Calculated properties

At the HSE06 level, a neutral S-on-Cu antisite defect in CsCuS (space group Cmcm, orthorhombic) (36 atoms per supercell) shows a maximum local spin moment of 0.228 μ_B.

At the PBEsol level, the (010) α-NdB3O6 surface (thickness t = 8.0 Å) shows a maximum local spin moment of 3.025 μ_B.

According to PBEsol, N substituting for O (5-fold site) in Ca6TiO8 (space group Fm-3m) (12.5% N) (remark: doubtful: two programs disagree under PBEsol) has a maximum local spin moment of 0.468 μ_B.

According to LDA+U, the (10-10) VMoF6 surface (space group R-3, rhombohedral) (thickness t = 4.5 Å) has a maximum local spin moment of 2.386 μ_B.

According to LDA, Mg5MnS6 (space group C2/m, monoclinic) has a maximum local spin moment of 4.696 μ_B.

At the HSE03 level, Sr substituting for Rb (next to 3 Bi and 6 K) in Rb2K4SbBi (space group P-6m2) (12.5% Sr) shows a maximum local spin moment of 0.011 μ_B.

At the LDA+U+SOC level, EuCdSn (space group P63mc, hexagonal) shows a maximum local spin moment of 6.718 μ_B and a maximum on-site orbital magnetic moment (absolute value) of 0.022 μ_B.

At the r²SCAN level, a Re-for-Ni substitution in wolframite-type NiMoO4 (space group P2/c, monoclinic) (1/4 substitution) (remark: not the ground state; doubtful: the result may have an error that comes from the set-up or the analysis) shows a maximum local spin moment of 1.588 μ_B.

According to HSE06, the (11-20) surface of SrPuO4 (space group R-3m) (5.8 Å film) has a maximum local spin moment of 2.783 μ_B.

At the HLE16 level, RbFeO6I (space group P312, trigonal) shows a maximum local spin moment of 3.489 μ_B.

At the PBEsol level, Li11PbNb4O16 (space group P2, monoclinic) shows a maximum local spin moment of 0.423 μ_B.

According to AM05, Mg2Ga2AlVS6Se2 (space group Cm, monoclinic) has a maximum local spin moment of 1.701 μ_B.